Simulation summary

- PbSn₄S₅ (space group I4/mmm, No. 139): hybrid DFT (HSE06) calculated band gap 0.17 eV